DFT results

Crystal & System & Theory & Remark & Shortest distance from the molecule's H to the surface's O [Å] & Net Bader charge of the adsorbed molecule [e] \\
\hline
amorphous SiO2 with 4.1 OH per nm² & H2O adsorbed on a full inhibitor layer of (dimethylamino)dimethyl(octyl)silane (bound by SiMe2(nOct)(NMe2) + H* → SiC10H23* + C2H7N; 2.8 per nm²), 1.45 nm² cell & r2SCAN+rVV10 & one patch of a glass that a learned potential made; the reference surface relaxed to a lower form; the slab has a lower form & 2.04 & -0.01 \\
native-oxide model for ruthenium consisting of a disordered RuO$_2$ layer on Ru(0001) with 3.8 OH per square nanometre & bis(cyclopentadienyl)cobalt adsorbed, surface cell area 1.57 nm² & r2SCAN+rVV10 & crowded by its periodic images; one patch of a glass that a learned potential made; the adsorbed molecule is an ion & 2.17 & 0.92 \\